Computed values

Within RPA+ on r2SCAN's orbitals, Zr$_{i}$ diffusion in diamond-cubic Si (charge state 0, unpaired electrons: 2) (remark: At the lowest form or the saddle a carrier is only weakly bound, and spreads over much of the supercell; r2SCAN's gap at that k-point is only 0.36 eV in one structure, and the RPA is unsure at small gaps; r2SCAN's own value at that k-point differs by 0.31 eV from that with the cell's usual sampling, so the defect's levels disperse or its state differs) is found to have an energy barrier for migration in three dimensions of 2.44 eV.

Within DFT-r2SCAN, Zn$_{i}$ diffusion in anatase TiO$_{2}$ (space group I4$_{1}$/amd, No. 141) (charge state +2) is found to have a 3D migration energy barrier E$_{m}$ of 0.64 eV.

Within HSE06 on a learned potential's paths, In migration by the vacancy mechanism in In2S3 (space group R-3c) (charge: 3, path: the easiest) is found to have a migration energy of 1.07 eV.

B$_{i}$ diffusion in β-Ga$_{2}$O$_{3}$ (space group C2/m, No. 12) (charge state +3) was studied in DFT-r2SCAN, where its migration energy barrier along the [0 1 0] direction equals 1.19 eV, its upper bound to the energy barrier for 2D migration in the (2 0 -1) plane equals 1.64 eV and its activation barrier for 3D migration (upper bound) equals 2.00 eV.

B$_{i}$ diffusion in monoclinic HfO$_{2}$ (space group P2$_{1}$/c, No. 14) (charge state +3) was studied in DFT-r2SCAN, where its migration energy barrier along the [0 0 1] direction equals 0.58 eV, its upper bound to the energy barrier for 2D migration in the (1 0 0) plane equals 1.10 eV and its activation barrier for 3D migration (upper bound) equals 3.37 eV.

N$_{i}$ diffusion in corundum Al$_{2}$O$_{3}$ (space group R-3c, No. 167) (charge state +3) was studied in DFT-r2SCAN (remark: r2SCAN's barrier changed by +0.36 eV from the smaller supercell to the larger, so it may not be converged in the cell's size), where its 3D migration energy barrier E$_{m}$ equals 3.13 eV.

K$_{i}$ diffusion in zircon-type ZrSiO$_{4}$ (space group I4$_{1}$/amd, No. 141) (charge state +1) was studied in DFT-HSE06, where its migration energy barrier along the [0 0 1] direction equals 0.03 eV.

Within r2SCAN on a learned potential's paths, Ni$_{i}$ diffusion in ZnNi$_{7}$As$_{2}$ (space group I4/mmm, No. 139) (path: the easiest) is found to have a migration energy of 0.69 eV.

As$_{i}$ diffusion in zinc-blende ZnSe (charge state +1) was studied in DFT-r2SCAN (remark: this method missed its lab check), where its energy barrier for migration in three dimensions equals 0.70 eV.

Within HSE06 on a learned potential's paths, Zn migration by the vacancy mechanism in brannerite-type ZnV2O6 (space group C2/m) (charge: 2, path: the easiest) is found to have a migration energy of 0.69 eV.

Ag migration by the interstitial mechanism in Y2O3 (space group Ia-3) (bixbyite, charge +1) was studied in DFT-HSE06, where its 3D migration energy barrier E$_{m}$ equals 0.47 eV.

Within DFT-HSE06, the N–vacancy pair moving on the O sublattice in monoclinic ZrO$_{2}$ (charge state -1) (remark: this method missed its lab check) is found to have a diffusion barrier along [0 1 0] of 2.94 eV.

H migration by the interstitial mechanism in AlAs (zinc-blende, charge +1) was studied in RPA+ on r2SCAN's orbitals, where its energy barrier for migration in three dimensions equals 0.59 eV.

Sn migration by the interstitial mechanism in GaAs (space group F-43m) (zinc-blende, charge 0) was studied in DFT-HSE06 (remark: The lowest form's or the saddle's largest moves, in the smaller cell and then in HSE06, add up to over 0.8 Å, so HSE06's value is less sure), where its 3D migration energy barrier E$_{m}$ equals 0.76 eV.

O diffusion via vacancies in ordered Hf$_{0.75}$Ti$_{0.25}$O$_{2}$ (space group P-1, No. 2) (ion charge: -2, path: the easiest) was studied in r2SCAN on a learned potential's paths, where its migration energy equals 0.82 eV.

Within r2SCAN on a learned potential's paths, Ag$_{i}$ diffusion in InAgSe$_{2}$ (space group R-3m, No. 166) (path: the easiest) is found to have a migration energy of 0.06 eV.

Br$_{i}$ diffusion in zinc-blende ZnS (space group F-43m, No. 216) (charge state +1) was studied in DFT-r2SCAN, where its 3D migration energy barrier E$_{m}$ equals 0.85 eV.

Within r2SCAN+rVV10 on a learned potential's paths, As$_{i}$ diffusion in AuBaAs (space group P6$_{3}$/mmc, No. 194) (path: the easiest) is found to have a migration energy of 0.36 eV.

Within r2SCAN on a learned potential's paths, S diffusion via vacancies in ullmannite-type IrSbS (ion charge: -2, path: the easiest) is found to have a migration energy of 3.41 eV.

Within HSE06 on a learned potential's paths, In diffusion via vacancies in wolframite NbInO$_{4}$ (ion charge: 3, path: the easiest) is found to have a migration energy of 2.26 eV.

Within CCSD(T) embedded in RPA+, the P–vacancy pair moving on the Si sublattice in 3C-SiC (charge state +1) (remark: In r2SCAN the search met a form with two or more host atoms on other elements' sites, 3.4 eV under the path's top; The program warned of excitonic_instability at the lowest form or on the highest hop, so an electronic state may not be the lowest; At the highest saddle the closed shell isn't the lowest electronic state; If the spin changes on the way, to 2 unpaired electrons, the barrier in r2SCAN could be as low as 5.68 eV; If the spin changes on the way, to 2 unpaired electrons, the barrier in HSE06 could be as low as 6.40 eV; HSE06's gap at that k-point is only 0.21 eV in one structure, and the RPA is unsure at small gaps; HSE06's own value at that k-point differs by 0.35 eV from that with the cell's usual sampling, so the defect's levels disperse or its state differs; The program warned of excitonic_instability and gap_may_close; The region's orbitals weren't clearly set apart from the rest in both structures, so the two regions may not be alike; this method missed its lab check) is found to have an energy barrier for migration in three dimensions of 6.80 eV.

Al$_{i}$ diffusion in ordered In$_{0.25}$Al$_{0.75}$As (space group P-43m, No. 215) (ion charge: 3, path: the easiest) was studied in r2SCAN on a learned potential's paths, where its migration energy equals 1.45 eV.

Zn$_{i}$ diffusion in zinc-blende BAs (space group F-43m, No. 216) (charge state 0) was studied in DFT-HSE06 (remark: In r2SCAN a form with the displaced host atom further from the guest, or the host further rearranged, lies up to 0.3 eV below the lowest compact form), where its 3D migration energy barrier E$_{m}$ equals 0.77 eV.

Within RPA+ on r2SCAN's orbitals, Mo$_{i}$ diffusion in wurtzite GaN (charge state +3, unpaired electrons: 3) (remark: If the spin changes on the way, to 1 unpaired electrons, the barrier in r2SCAN could be as low as 1.70 eV; If the spin changes on the way, to 1 unpaired electrons, the barrier in HSE06 could be as low as 1.93 eV; r2SCAN's gap at that k-point is only 0.48 eV in one structure, and the RPA is unsure at small gaps; this method missed its lab check) is found to have a migration energy barrier E$_{m}$ within the (0 0 1) plane of 2.08 eV.

Zn$_{i}$ diffusion in wurtzite AlN (space group P6$_{3}$mc, No. 186) (charge state +2) was studied in DFT-HSE06, where its 2D migration barrier in the (0 0 1) plane equals 0.84 eV.

Within DFT-r2SCAN, the Ni–vacancy pair moving on the Zn sublattice in zinc-blende ZnTe (space group F-43m, No. 216) (charge state -2, unpaired electrons: 2) is found to have a 3D migration energy barrier E$_{m}$ of 1.22 eV and a highest transition-state energy among solute hops of 0.98 eV.

Cu diffusion via vacancies in triclinic WCuO$_{4}$ (ion charge: 2, path: the easiest) was studied in HSE06 on a learned potential's paths, where its migration energy equals 1.41 eV.

Ba migration by the vacancy mechanism in Ba3SiO5 (space group I4/mcm) (charge: 2, path: the easiest) was studied in r2SCAN on a learned potential's paths, where its migration energy equals 1.35 eV.

Cu migration by the interstitial mechanism in Cu2MgSiS4 (space group Pmn21) (charge: 1, path: the easiest) was studied in HSE06 on a learned potential's paths, where its migration energy equals 0.16 eV.

Mg diffusion via vacancies in ordered Mg$_{0.75}$Cd$_{0.25}$Te (space group P-43m, No. 215) (ion charge: 2, path: the easiest) was studied in r2SCAN+rVV10 on a learned potential's paths, where its migration energy equals 0.78 eV.

Within HSE06 on a learned potential's paths, N diffusion via vacancies in ordered In$_{0.5}$Al$_{0.5}$N (space group Pna2$_{1}$, No. 33) (ion charge: -3, path: the easiest) is found to have a migration energy of 1.92 eV.

Cd diffusion via vacancies in CdO (space group Fm-3m, No. 225) (ion charge: 2, path: the easiest) was studied in r2SCAN on a learned potential's paths, where its migration energy equals 1.14 eV.